Computed values

[vdW-DF-cx] In4S5Se [C2], (100) surface, 19.5 Å film: ionization energy = 5.92 eV
[r2SCAN+D3(BJ)] W2Mo2S5Se3 [P3m1], neutral W vacancy (site 1 of 2), 36-atom cell (remark: doubtful: the moment doesn't fit the electron count, so bands are partly filled on this k-mesh): total spin moment m_s of the cell = 0.901 Bohr magnetons, largest local spin magnetic moment μ_spin = 0.082 Bohr magnetons
[vdW-DF2] TaSi₅C₆ [P3m1]: density of states within about 0.4 eV of the Fermi energy = 0.178 states/eV per atom
[MACE-MPA-0 (machine-learned potential)] InGaSc₂O₆ [R3]: elastic stiffness constant C44 = 70.76 GPa, largest normal-mode wavenumber at the simulation cell's Brillouin-zone center = 617.2 cm⁻¹, Poisson's ratio (Voigt–Reuss–Hill average) = 0.309, polycrystalline longitudinal elastic wave velocity v_l = 7.109 km s⁻¹, transverse sound velocity v_t of the polycrystalline aggregate = 3.734 km s⁻¹, θ_D^el = 545.9 K
[DFT-PBEsol] YPtSb [F4̄3m], (110) surface, film 6.9 angstroms in thickness: surface energy γ = 1.32 J/m^2
[MACE-MPA-0 (machine-learned potential)] AgAuCd₂Sb₂ [R3m]: Hill shear modulus = 9.84 GPa, Hill-averaged Young's modulus = 28.07 GPa, elastic stiffness constant C11 = 76.03 GPa, elastic stiffness constant C12 = 56.22 GPa, elastic stiffness constant C13 = 57.41 GPa, elastic stiffness constant C33 = 72.65 GPa
[DFT-HSE06] KLaTi₂O₆ [P4/mmm], Sb_Ti defect, dopant: Sb, 25% (remark: doubtful): total spin moment m_s of the cell = 0.500 Bohr magnetons, largest local spin magnetic moment μ_spin = 0.323 Bohr magnetons
[DFT-PBEsol] CdZnSe₂ [P4̄m2], neutral Va_Cd defect, 32-atom simulation cell (remark: doubtful: the moment doesn't fit the electron count, so bands are partly filled on this k-mesh): total spin moment m_s of the cell = 0.888 Bohr magnetons, largest local spin magnetic moment μ_spin = 0.062 Bohr magnetons